Calculated properties

orthorhombic Pt₂FeAl in Pmmm, No. 47 by r2SCAN -> mean Bader charge (Pt) -1.43 e, mean Bader charge (Fe) 0.75 e, mean Bader charge (Al) 2.10 e